DFT results

crystal, space group, method, result
CsSbCl6, R-3m, r²SCAN, magnetic moment per atom 0.00 μ_B/atom
monoclinic TcTiPb2O6, Pc, r²SCAN, D_calc 8.67 g/cm^3; energy relative to competing phases 5 meV per atom; crystal binding energy relative to isolated atoms 5.38 eV per atom
orthorhombic Co3La3CaC3, Imm2, r²SCAN, magnetic moment per atom 0.00 μ_B/atom
tetragonal LaNa2SiO4F, I4/mcm, r²SCAN, D_calc 4.56 g/cm^3; energy relative to competing phases 8 meV per atom; crystal binding energy relative to isolated atoms 5.66 eV per atom
tetragonal Sr2BaF6, I4/mmm, PBE0, mean atomic volume 17.5 Å³/atom
rock-salt RbBr, Fm-3m, "an optimally tuned hybrid (PBE-based, with a spin-orbit correction)", calculated difference between the minimum direct gap and the fundamental gap with the optimally tuned hybrid functional 0.00 eV
rhombohedral Mn5Sb2O12, R-3, r²SCAN, magnetic moment per atom 0.00 μ_B/atom
tetragonal CdMgS2, I-42d, HSEsol, E_f -1.16 eV per atom